We ran PBEsol on EuMg5 (C2/m) and found that its shortest distance from Mg to another atom is 2.978 Å.